First-principles data

* TaNi2Pb in Fm-3m: DFT (LDA) formation energy per atom 0.11 eV per atom